First-principles data

NiAs-type TiSb by r²SCAN+rVV10 => G-modulus 48 GPa, tensile modulus 123 GPa
Ga₄O₅ in P-1, non-spin-polarized by DFT-r2SCAN => volume per atom 11.3 Å^3/atom
HfPo₂ in P-3m1 by r²SCAN+D4 => exfoliation energy 15.6 meV Å⁻²
Cs₂PdTe₂(110) in Immm by r²SCAN+rVV10 => E_surf 0.30 J/m²
BiMg₁₆Zr₇O₃₂ in P2/m by DFT-r2SCAN => net spin moment 0.00 Bohr magnetons per atom
Sc₆Os₆Ga₁₆Sn in Fm-3m by DFT-r2SCAN => volume per atom 16.8 Å^3/atom
RaLaY₄O₈ in Pmn2₁ by DFT-r2SCAN => net spin moment 0.00 Bohr magnetons per atom
K₃BaMn₂Al₂O₈ in P-4 by r²SCAN+U => calculated energy gap 1.05 eV
Mg₂SbI in I-42d by r²SCAN+rVV10 => density 3.47 g/cm3, energy relative to competing phases 148 meV per atom, cohesive energy (E_coh) 2.59 eV atom⁻¹
Ti₄SiB₆ in Cmmm by DFT-r2SCAN (remark: the magnetic order is undecided) => net spin moment 0.05 Bohr magnetons per atom
TlIn₂GaO₄(OH)₄ in P2₁ by HSE06+D3 => calculated energy gap including spin-orbit interaction 2.93 eV, density 6.93 g/cm3, energy relative to competing phases 25 meV per atom
LiNiVO₄ in Pnma by r²SCAN+U => ΔH_f -2.10 eV atom⁻¹
Ti₃W₂O₁₂(001) in C2/m, on: anion by r²SCAN+U => energy of adsorption E_ad of H bound to an anion -0.46 eV
ZnAl₂SiN₄ in I-4 by DFT-r2SCAN => density 4.10 g/cm3, cohesive energy (E_coh) 5.32 eV atom⁻¹
La₂Ru₃Ge₃ in P4/nmm by DFT-r2SCAN => volume per atom 20.1 Å^3/atom
Be3GeTe5 in P1 by r²SCAN+rVV10 => bulk modulus 44 GPa